We ran HSE06-D3(BJ)//r2SCAN+rVV10 on the etch step *GaBr + HBr(g) → *GaBr-Br + H (on 1 N), where Br is shared with Ga (HBr splitting its H-Br bond; once the site has reacted with 1 HBr) on bare (10-10)-oriented GaN substrate (0.99 nm² surface cell) (remark: not checked against measurements; a barrierless path may exist; the molecule first splits at other atoms; the saddle may be that of another motion) and found that its activation barrier (from an intermediate) is 0.42 eV and its transition-state energy (relative to the separated reactants) is -0.67 eV.
We ran rev-vdW-DF2//r2SCAN+rVV10 on the reaction O-TaCl4* + AlEt3 → O-TaEtCl3* + AlEt2Cl (ligand swap with a co-reactant; following O-H* + TaCl5 → O-TaCl4* + HCl; the grafted Ta is bonded to one O and one OH of the surface) on hydroxylated α-cristobalite SiO₂(101) with 4.9 single silanols per nm² (1.63 nm² surface cell) (remark: not checked against measurements; a lower path may exist) and found that its activation barrier (from the adsorbed state) is 0.38 eV, its transition-state energy (relative to the separated reactants) is -0.77 eV, its reverse barrier (from the adsorbed products) is 0.75 eV and its overall barrier (largest rise from any state to a later one, desorption included) is 1.24 eV.
When the reaction AsH2C(CH3)3(g) + CH3* → AsHC(CH3)3* + CH4(g) (exchange with a surface group; the molecule's H atom bonds to the surface group's C atom, and the rest of the molecule stays on the surface) at a surface Al atom on otherwise adsorbate-free AlSb(110) surface (neighbouring Sb site occupied by H, cell area 1.61 nm²) is calculated with HSE06-D3(BJ)//r2SCAN+rVV10 (remark: not checked against measurements), the activation barrier (from the adsorbed state) is 1.28 eV, the transition-state energy (relative to the separated reactants) is -0.25 eV and the reverse barrier (from the adsorbed products) is 1.06 eV.
When the etch step *In + *OH + HF(g) → *In-F + H2O(g) (HF turning OH into H2O; once the site has reacted with 1 HF) on bixbyite-structured In₂O₃ (111) surface without adsorbates (1.78 nm² surface cell) is calculated with HSE06-D3(BJ)//r2SCAN+rVV10 (remark: not checked against measurements; the barrier may be largely the molecule's release from another site), the activation barrier (from the adsorbed state) is 1.25 eV, the transition-state energy (relative to the separated reactants) is 0.07 eV and the reverse barrier (from the adsorbed products) is 0.58 eV.
When the etch step (*Ge)GeF3 + HF(g) → *GeH + GeF4(g) (HF breaking the last Ge-Ge back bond; once the site has reacted with 2 F2) on dimerized Ge(100)-(2×1) with one terminal Ge-F bond per dimer atom (1.28 nm² surface cell) is calculated with HSE06-D3(BJ)//r2SCAN+rVV10 with a ωB97M-V cluster correction (remark: r2SCAN+rVV10 missed its lab check on barriers; other bonds change too), the activation barrier (from the adsorbed state) is 2.23 eV and the transition-state energy (relative to the separated reactants) is 1.67 eV.
When the etch step (*N)SiF3 + H(g) → *N• + SiHF3(g) (H• breaking the last Si-N back bond, from the Si side; once the site has reacted with 2 HF) on β-Si3N4(0001) with 6.0 NH2 and 6.0 NH per nm² (1.50 nm² cell) is calculated with rev-vdW-DF2//r2SCAN+rVV10 (remark: r2SCAN+rVV10 missed its lab check on barriers; a lower path may exist; any barrier to the etchant's arrival is left out; semilocal DFT tends to lower or remove radicals' barriers; the saddle covers only a later part of the step), the activation barrier (from the adsorbed state) is 0.51 eV, the transition-state energy (relative to the separated reactants) is 0.36 eV and the overall barrier (largest rise from any state to a later one, desorption included) is 0.58 eV.
We ran r2SCAN+rVV10 on the etch step *Ru + *OH + HBr(g) → *Ru-Br + H2O(g) (HBr turning OH into H2O; once the site has reacted with 1 HBr) on RuO₂ (110) surface, no adsorbates (1.18 nm² surface cell) (remark: not checked against measurements; no saddle was found; r2SCAN+rVV10's magnetism here may be an artefact) and found that its activation barrier (from the start of the path) is 0.00 eV.
When the etch step (*Si)GeF3 + HF(g) → *SiH + GeF4(g) (HF breaking the last Ge-Si back bond; once the site has reacted with 2 F2) on Si₀.₅Ge₀.₅(100)(2×1) with two F per dimer (one on each atom) (at the Ge that starts bonded to F at 1.70, F at 1.76, F at 1.76, F at 2.27 and Si at 2.37 Å, whose 2.37 Å bond breaks, 1.22 nm² cell) is calculated with HSE06-D3(BJ)//r2SCAN+rVV10 with a ωB97M-V cluster correction (remark: r2SCAN+rVV10 missed its lab check on barriers; one random arrangement of the alloy), the activation barrier (from the adsorbed state) is 2.17 eV, the transition-state energy (relative to the separated reactants) is 1.88 eV and the overall barrier (largest rise from any state to a later one, desorption included) is 2.17 eV.
When the etch step CH3Cl(g) → CH3 (on 1 O) + Cl (on 1 Ti), with the surface's Ti-O parted (CH3Cl breaking its C-Cl bond) on clean anatase TiO₂(001) (1.28 nm² surface cell) is calculated with HSE06-D3(BJ)//r2SCAN+rVV10 (remark: not checked against measurements; the surface is metastable, as it has a lower form), the activation barrier (from the adsorbed state) is 0.87 eV, the transition-state energy (relative to the separated reactants) is 0.24 eV and the reverse barrier is 1.89 eV.
When the reaction SiCl4(g) → SiCl3* + Cl* (dissociative adsorption) at the two atoms of one dimer (bare Si and bare Si) on 3C-SiC(001)-2×1 with the rest of the surface covered by H (1.52 nm² surface cell) is calculated with rev-vdW-DF2//r2SCAN+rVV10 (remark: r2SCAN+rVV10 missed its lab check on barriers), the activation barrier (from the adsorbed state) is 0.17 eV, the transition-state energy (relative to the separated reactants) is -0.23 eV, the reverse barrier is 2.40 eV and the overall barrier (largest rise from any state to a later one) is 0.17 eV.
When the ligand transfer F* + Ti(NMe2)4 → NMe2* + TiF(NMe2)3, which hands NMe2 to a top Hf atom (originally bonded to 6 F) on HfF₄(100) surface (1.52 nm² surface cell) is calculated with rev-vdW-DF2//r2SCAN+rVV10 (remark: r2SCAN+rVV10 missed its lab check on barriers; a higher saddle may lie on the way; a lower path may exist), the activation barrier (from the adsorbed state) is 0.17 eV, the transition-state energy (relative to the separated reactants) is -1.38 eV and the reverse barrier (from the adsorbed products) is 0.16 eV.
When the reaction GeH3SiH3(g) → GeH2SiH3* + H* (dissociative adsorption) at neighbouring atoms of two dimers in one row (bare Si and bare Si) on clean Si(001)-2×1 (2.36 nm² cell) is calculated with HSE06-D3(BJ)//r2SCAN+rVV10 (remark: r2SCAN+rVV10 missed its lab check on barriers), the activation barrier (from the adsorbed state) is 0.35 eV, the transition-state energy (relative to the separated reactants) is -0.56 eV, the reverse barrier is 1.87 eV and the overall barrier (largest rise from any state to a later one) is 0.35 eV.
When the reaction Ni(CO)4 → Ni(CO)3* + CO* (dissociative adsorption) on bare Ta(110) surface (1.23 nm² surface cell) is calculated with r2SCAN+rVV10 (remark: this method missed its lab check on barriers), the activation barrier (from the adsorbed state) is 0.60 eV, the transition-state energy (relative to the separated reactants) is -6.94 eV and the reverse barrier is 0.13 eV.
When the reaction Mg (adatom) + Ga (top layer) → Mg (top layer) + Ga (adatom) (an adatom's exchange into the top layer) on clean (110)-oriented GaSb surface (1.58 nm² surface cell) is calculated with rev-vdW-DF2//r2SCAN+rVV10 (remark: not checked against measurements), the activation barrier (largest rise from a minimum to a saddle) is 0.68 eV and the reverse barrier (largest rise from a minimum to a saddle) is 0.54 eV.
We ran r2SCAN+rVV10 on the ligand transfer F* + B(CH3)3 → CH3* + BF(CH3)2, which hands CH3 to a top Al atom (originally bonded to 2 O and 2 F) on non-crystalline Al₂O₃ with 7.2 F atoms per square nanometre (1.11 nm² surface cell) (remark: this method missed its lab check on barriers; one patch of a glass that a learned potential made; the surface is metastable, as it has a lower form) and found that its activation barrier (from the adsorbed state) is 0.63 eV, its transition-state energy (relative to the separated reactants) is 0.15 eV and its reverse barrier (from the adsorbed products) is 0.16 eV.
We ran r2SCAN+rVV10 on the reaction N-TiBr3* + NH3 → N-TiBr2(NH2)* + HBr (co-reactant's ligand exchange; following N-H* + TiBr4 → N-TiBr3* + HBr; the grafted Ti is bonded to one N and two NH of the surface) on TiN(111), with a full layer of NH in the places of the next N (0.93 nm² cell) (remark: this method missed its lab check on barriers; a higher saddle may lie on the way; a lower path may exist) and found that its activation barrier (from the adsorbed state) is 1.73 eV, its transition-state energy (relative to the separated reactants) is 1.03 eV, its reverse barrier (from the adsorbed products) is 0.09 eV and its overall barrier (largest rise from any state to a later one, desorption included) is 1.93 eV.
When the ligand transfer F* + In(CH3)3 → CH3* + InF(CH3)2, which hands CH3 to a top Al atom (originally bonded to 5 F) on α-AlF3(01-12) at its fivefold site (1.92 nm² cell) is calculated with r2SCAN+rVV10 (remark: this method missed its lab check on barriers; a lower path may exist), the activation barrier (from the adsorbed state) is 0.47 eV, the transition-state energy (relative to the separated reactants) is -1.43 eV, the reverse barrier (from the adsorbed products) is 0.00 eV and the overall barrier (largest rise from any state to a later one, desorption included) is 3.41 eV.
When the reaction Se-Se + H2 → Se-H + H-Se of one molecule with one Se-Se bond in GeSe₂ in the amorphous state (for the bond with the lowest-energy transition state found) is calculated with r2SCAN+rVV10 (remark: barely checked against measurements; a learned potential made the glass; probably about 0.2 eV too low, to judge by coupled cluster on molecules; a higher saddle may lie on the way), the activation barrier (from the molecule's lowest state beside the bond) is 0.97 eV.
When the reaction Zr-O + NH3 → Zr-NH2 + H-O of one molecule with one Zr-O bond in Zr₂Al₂O₇ in the amorphous state (one representative bond of length 2.17 Å between the attacked Zr (bound to 8 O) and the departing O (bound to 1 Al and 2 Zr, at 97° and 112° to the bond)) is calculated with r2SCAN+rVV10 (remark: barely checked against measurements; a learned potential made the glass; other bonds change too; probably about 0.2 eV too low, to judge by coupled cluster on molecules; the search is unsure in glasses with a metal; includes the molecule's move from another atom, where it may react more easily; the attacked bond doesn't fully break), the activation barrier (from the molecule's lowest state beside the bond) is 2.49 eV.
We ran rev-vdW-DF2//r2SCAN+rVV10 on the reaction O-H* + CoCp(CO)2 → O-Co(CO)2* + CpH (first ligand exchange) on monoclinic HfO₂(-111) ALD starting surface with 2.3 terminal hydroxyls and 2.3 bridging hydroxyls (OH) per nm² (1.31 nm² surface cell) (remark: r2SCAN+rVV10 missed its lab check on barriers; a spin crossing wasn't calculated; its electronic state is in doubt; the barrier may be largely the molecule's release from another site) and found that its activation barrier (from the adsorbed state) is 1.64 eV, its transition-state energy (relative to the separated reactants) is 0.87 eV and its reverse barrier (largest rise from a minimum to a saddle) is 0.68 eV.
We ran rev-vdW-DF2//r2SCAN+rVV10 on the reaction SiH3* → SiH2* + H* (decomposition of an adsorbed fragment; the group's H moves to a surface Ga atom that is two bonds from its site, and its Si atom bonds to a surface P atom that is three or more bonds from its site) at two bonded surface atoms (Ga-SiH3 and P-H) on otherwise adsorbate-free GaP(110) (1.25 nm² supercell) (remark: r2SCAN+rVV10 missed its lab check on barriers) and found that its activation barrier is 0.76 eV and its reverse barrier is 0.83 eV.